[HSE06 hybrid DFT] substitutional W on an Ga site with added H near the amorphous Al2O3/amorphous InGaZnO4 interface, 6.7 angstroms inside the InGaZnO4 (amorphous) from interface 1 (remark: one site in one model; shallow levels aren't counted; includes a wider rearrangement of the stack): q for E_VBM ≤ EF ≤ E_CBM in a-InGaZnO4 = 4 e
[rev-vdW-DF2//r2SCAN+rVV10] chlorinated monoclinic HfO2(-111), with 2.3 terminal Cl and 6.9 bridging Cl per nm², MoCl5 adsorbed, 1.31 nm² cell (remark: not checked against measurements; includes the strain of a crowded layer): energy change on adsorption of the intact molecule (negative if bound) = -0.48 eV
[binary-encounter-Bethe (BEB) theory on Hartree-Fock orbitals with an ωB97M-V threshold] gaseous MgCl(OtBu), name: (tert-butoxo)chloromagnesium (remark: not checked against measurements): k_ion (Maxwellian electrons, kBT = 2 eV) = 3.9e-16 m³/s, k_ion (Maxwellian electrons, kBT = 3 eV) = 3.3e-15 m³/s, k_ion (Maxwellian electrons, kBT = 5 eV) = 2.3e-14 m³/s, k_ion (Maxwellian electrons, kBT = 10 eV) = 1.2e-13 m³/s
[RPBE-D3//r2SCAN+rVV10] BF3/m-ZrO2(-111) (clean surface), molecular adsorbate, areal density 0.75 nm⁻² (remark: not checked against measurements): adsorbate binding energy Eb (more negative = stronger binding) = -1.70 eV
[r2SCAN+rVV10] antipolar orthorhombic (Pbca) HfO2 co-doped with 6.25 cat.% Y and 6.25 cat.% Nb, zero pressure, one Hf28Y2Nb2O64 SQS: V/N_cation = 33.08 Å³
[HSE06 on r2SCAN+rVV10 geometries] polar o-phase ZrO2 (Pca2_1) doped with Y on 6.25% of cation sites, with 1.56% of the O sites vacant for charge compensation and a further 1.56% vacant uncompensated, zero stress, single Zr30Y2O62 SQS, lowest-energy unconstrained switching path found, 32 f.u. reversed: theoretical band gap (at the transition state) = 2.17 eV
[r2SCAN meta-GGA] amorphous In-Zn mixed oxide with a molar In-to-Zn ratio of 1:1, In atom (bonded to 5 O; 3.19 Å from the defect) at an O vacancy holding one H (charge +1; as H on metal; the missing O was bonded to 4 In; nearest metals In at 2.1 Å, In at 2.2 Å, In at 2.8 Å, Zn at 3.2 Å and In at 3.2 Å) (remark: such values missed their lab check, which had only other elements; a learned potential made the glass; includes a lasting rearrangement of the glass): ¹¹⁵In nuclear quadrupole coupling constant (C_Q) = 228 MHz, asymmetry parameter of the nuclear quadrupole interaction = 0.46
[CCSD(T) with measured sublimation enthalpies] the reaction Mo(N(CH3)2)4(g) + 3 CH3CH2OH(g) → Mo(s) + HN(CH3)2(g) + 3 CH3CHO(g) + 3/2 C2H2(g) + 3 HCN(g) + 17/2 H2(g): ΔH_298K for the reaction = 8.35 eV